TaHfAlO$_{6}$ (#102) was studied in DFT (r2SCAN), where its atomic volume equals 11.0 A^3/atom.
Within r2SCAN+rVV10, Cd$_{2}$MgTe$_{3}$ (#36) is found to have an atomic volume of 34.2 A^3/atom.
Within DFT (r2SCAN), Al$_{8}$Rh$_{10}$CsTe$_{2}$ (#139) is found to have an atomic volume of 16.8 A^3/atom.
Within r2SCAN+rVV10, SnPb$_{7}$Te$_{8}$ (#2) is found to have an atomic volume of 33.9 A^3/atom.
Within r2SCAN+U, Ca4Ni3V(P2O7)4 (P1) is found to have an atomic volume of 11.4 A^3/atom.
Within DFT (r2SCAN), Ga$_{2}$RhMg (#63) is found to have an atomic volume of 15.8 A^3/atom.
Within DFT (r2SCAN), GaSc$_{3}$As$_{4}$ (#215) is found to have an atomic volume of 27.1 A^3/atom.
Ti$_{3}$FeMg$_{2}$N$_{6}$ (#12) was studied in DFT (r2SCAN), where its atomic volume equals 9.7 A^3/atom.
AlInS$_{2}$ (#140) was studied in r2SCAN+rVV10, where its atomic volume equals 22.7 A^3/atom.
Within DFT (r2SCAN), Na7Ba4CaMg4SiO4(PO4)7 (P1) is found to have an atomic volume of 12.2 A^3/atom.
Within DFT (r2SCAN), 1T-tantalum carbosulfide is found to have an atomic volume of 16.6 A^3/atom.
Within DFT (r2SCAN), Nb$_{3}$YO$_{6}$ (#189) is found to have an atomic volume of 12.8 A^3/atom.
Within DFT (r2SCAN), Th$_{3}$As$_{5}$S (#12) is found to have an atomic volume of 23.8 A^3/atom.
Ta$_{2}$NiMg$_{3}$Bi$_{2}$La$_{2}$Sr$_{4}$Sb$_{2}$O$_{24}$ (#2) was studied in r2SCANh, where its atomic volume equals 12.6 A^3/atom.
AlInAs$_{2}$ (#29) was studied in DFT (r2SCAN), where its atomic volume equals 25.4 A^3/atom.
Within DFT (r2SCAN), SnGeO$_{4}$ (#13) is found to have an atomic volume of 10.4 A^3/atom.
Hf$_{2}$Sc$_{13}$CsSe$_{12}$S$_{12}$ (#10) was studied in r2SCAN+rVV10, where its atomic volume equals 26.8 A^3/atom.
Within DFT (r2SCAN), Cu$_{2}$MnP$_{2}$ (#164) is found to have an atomic volume of 14.4 A^3/atom.
Zn$_{2}$PCl (#92) was studied in hybrid DFT (HSE06), where its atomic volume equals 24.4 A^3/atom.
BaLa2Hf6N9 (C2/m) was studied in DFT (r2SCAN), where its atomic volume equals 13.7 A^3/atom.
WSiO$_{5}$ (#85) was studied in r2SCAN+U+rVV10, where its atomic volume equals 11.6 A^3/atom.
Within r2SCAN+rVV10, Cu$_{2}$TiAs$_{2}$ (#164) is found to have an atomic volume of 15.7 A^3/atom.
Within r2SCAN+rVV10, Nb$_{4}$GaSe$_{9}$ (#156) is found to have an atomic volume of 29.6 A^3/atom.
Within DFT (r2SCAN), KTaP$_{2}$O$_{8}$ (#12) is found to have an atomic volume of 15.0 A^3/atom.
Ba$_{4}$Li$_{2}$Si$_{4}$O$_{12}$Te (#121) was studied in DFT (r2SCAN), where its atomic volume equals 18.8 A^3/atom.
Within DFT (r2SCAN), LaCaKF$_{6}$ (#63) is found to have an atomic volume of 15.7 A^3/atom.
LaMg2P2 (P-3m1) was studied in DFT (r2SCAN), where its atomic volume equals 22.3 A^3/atom.
Within hybrid DFT (HSE06), RhAgS$_{2}$ (#160) is found to have an atomic volume of 18.1 A^3/atom.
Within r2SCAN+rVV10, PtLu$_{6}$Cl$_{10}$ (#2) is found to have an atomic volume of 26.1 A^3/atom.
iron fluorosulfate (#85) was studied in DFT (r2SCAN), where its atomic volume equals 11.1 A^3/atom.
Within r2SCAN+rVV10, Al$_{2}$Li$_{2}$GeTe$_{6}$ (#5) is found to have an atomic volume of 30.6 A^3/atom.
Sn$_{4}$Nb$_{9}$C$_{6}$ (#166) was studied in DFT (r2SCAN), where its atomic volume equals 14.8 A^3/atom.